According to DFT-HSE06, Y<sub>4</sub>Te<sub>3</sub>SeS<sub>3</sub> (C2) has a calculated VBM–CBM gap of 2.2 eV.

According to MS-B86bl, Sc<sub>4</sub>MoWN<sub>8</sub> (F222) has a directionally averaged hole effective mass (harmonic mean) of 0.976 mₑ and a mixing enthalpy with respect to Fddd Sc<sub>2</sub>WN<sub>4</sub> and Fddd Sc<sub>2</sub>MoN<sub>4</sub> of 0.092 meV per atom.

At the DFT-r2SCAN level, Sc<sub>3</sub>RuAg<sub>2</sub> (P4/mmm) (-1% strain applied along the [001] axis) shows a near-Fermi-level density of states (DOS, window half-width ≈ 0.2 eV) of 0.580 states/eV per atom, a strain energy of 0.636 meV per atom and a longitudinal stress in uniaxial tension (+) or compression (−) of -0.954 GPa.

According to DFT-PBEsol, In<sub>6</sub>AsSb<sub>5</sub> (Pmm2) has a Hill shear modulus of 20.81 GPa, a VRH Young's modulus of 54.01 GPa, a VRH Poisson's ratio of 0.297, a theoretical Vickers hardness (H<sub>v</sub>, empirical model) of 3.143 GPa, a longitudinal wave speed c<sub>L</sub> in a polycrystal of 3.570 km/s and an isotropic aggregate V<sub>S</sub> of 1.916 km/s.

At the DFT-PBEsol level, AgCuIn<sub>2</sub>Te<sub>4</sub> (I-42m) ((001) in-plane biaxial strain of +2%) shows a lowest ω<sub>opt</sub>(Γ) (< 0 if imaginary) of 37.59 1/cm.

At the r2SCAN+D3(BJ) level, Sc<sub>2</sub>B (P-3m1) shows a V/N of 21 Å3/atom.

According to DFT-r2SCAN, CuMoO<sub>4</sub>-III (P-1) (remark: not the ground state; doubtful: two programs disagree under PBEsol) has a net spin moment of 0.2 μB/atom.

According to PET-OMAD-S (machine-learned potential), RbLiCaTe<sub>2</sub> (I-4m2) has a ΔE<sub>f</sub> of -1.2 eV/atom.

At the r2SCAN+D3(BJ) level, Rb2CdF2Br2 (I4/mmm) (on the lattice of Rb2CdF2Cl2) shows a static dielectric constant of 6.

At the r2SCAN+D3(BJ) level, CuSnS<sub>3</sub> (R-3) (remark: without LO-TO splitting) shows a highest phonon wavenumber at q = 0 (without LO–TO splitting) of 352 1/cm.

According to DFT-r2SCAN, Hf<sub>3</sub>VCN<sub>3</sub> (I4mm) (remark: not the ground state) has a near-Fermi-level density of states (DOS, window half-width ≈ 0.2 eV) of 0.184 states/eV per atom, a spin polarization near the Fermi level of -7.05 % and a max. atomic spin moment m<sub>s</sub> of 1.920 μ_B.

According to GW (G0W0@HSE06), KRbS (P42/mmc) has a calculated VBM–CBM gap of 3.9 eV.

At the DFT-HSE06 level, KAg<sub>3</sub>ZrSe<sub>4</sub> (P-43m) (+0.8% strain applied along the [110] axis) shows a mass per unit volume of 4.602 g/cm^3, an avg. NN distance r<sub>NN</sub> of 2.663 Å, a smallest first-neighbour distance of selenium of 2.527 Å, a longest Se bond length in the first coordination shell of 3.129 Å and a mean strain normal to the load axis of -0.354 %.

According to DFT-r2SCAN, TiMo2Al (Ama2) has a ΔE<sub>f</sub> of -0.3 eV/atom.

At the DFT-r2SCAN level, TiIrAg2 (P4/mmm) shows a V/N of 16 Å3/atom.

According to DFT-r2SCAN, MgCd<sub>3</sub>STe<sub>3</sub> (P3m1) has a directionally averaged hole effective mass (harmonic mean) of 0.311 mₑ.

At the DFT-HSE06 level, Na<sub>2</sub>NiZnO<sub>4</sub> (P2/m) (+2.4% strain along [100], no Poisson relaxation) (remark: doubtful) shows a calculated VBM–CBM gap of 1.1 eV.

At the r2SCAN+SOC level, Rh<sub>3</sub>AuAl<sub>4</sub> (P4/mmm) shows a V/N of 14 Å3/atom.

At the DFT-HSE06 level, CaLaGaSi (Amm2) shows a V/N of 26 Å3/atom.

According to PBEsol+D3(BJ), Bi<sub>2</sub>Si<sub>2</sub>O<sub>7</sub> (C2/m) (at 12 gigapascals) has a calculated VBM–CBM gap of 2.9 eV.

According to r2SCAN+rVV10, ZrNi<sub>2</sub>As<sub>2</sub> (P-3m1) has a ΔE<sub>f</sub> of -0.7 eV/atom.

According to rVV10, Si (Cmcm) has a near-Fermi-level density of states (DOS, window half-width ≈ 0.2 eV) of 0.401 states/eV per atom and a Fermi velocity averaged over the Fermi surface of 14.31 10⁵ m/s.

At the DFT-PBEsol level, ordered Al<sub>0.25</sub>In<sub>0.75</sub>N (P-43m) shows a V/N of 14 Å3/atom.

At the vdW-DF3-opt1 level, VB<sub>3</sub> (R-3m) shows a V/N of 8 Å3/atom.

According to LAK, HfSn<sub>2</sub>GeO<sub>8</sub> (Imm2) has a calculated minimum direct band gap of 2.745 eV.

According to DFT-HSE06, C15 NaPt2 (Fd-3m) has a calculated VBM–CBM gap of 0.0 eV.

According to MACE-MPA-0+D3(BJ) (machine-learned potential), Lu<sub>2</sub>TaNbO<sub>8</sub> (P2) has a Debye temperature derived from elastic moduli of 396.8 K.

According to HISS, Ti4ZrRh (P4/mmm) (on the lattice of Hf4ZrRh) has a calculated VBM–CBM gap of 0.0 eV.

According to PET-OMat-S (machine-learned potential), ZrZnNi4 (F-43m) (at 2.5 GPa) has a lowest ω<sub>opt</sub>(Γ) (< 0 if imaginary) of 93.34 1/cm.

According to DFT-HSE06, Al4BAs5 (R3m) has a calculated VBM–CBM gap of 1.0 eV.

According to DFT (LDA), Sr3Zn3Bi2AsH3 (R3) has an isotropic aggregate V<sub>S</sub> of 2.341 km/s and a Debye temperature derived from elastic moduli of 285.9 K.

At the DFT (LDA) level, LiAuF<sub>4</sub> (I4/mcm) shows a C<sub>44</sub> of 24.71 GPa.